Calculated properties

the Wannier-Mott model (on r²SCAN's masses and permittivity) predicts that GeTe2 (I-42d) has an exciton binding energy E_b (Wannier–Mott model) of 0.0229 eV and an exciton radius in the hydrogenic Wannier-Mott model of 28.8 Å.